Computed values

single F-for-O substitution in an amorphous InGaZnO4 model obtained by cooling at 3 K ps⁻¹, at an O site originally bonded to Zn at 1.98 Å, In at 2.15 Å, In at 2.17 Å, In at 2.19 Å by DD-PBE0 (remark: a learned potential made the glass; not checked against measurements; one site in one model) → reaction energy of filling the O vacancy (negative if favourable) (from ½F2, charge 0 when empty and +1 when filled, Fermi level at the conduction band minimum) -4.70 eV, reaction energy of filling the O vacancy (negative if favourable) (from ½F2, charge +2 when empty and +1 when filled, Fermi level at the conduction band minimum) -4.89 eV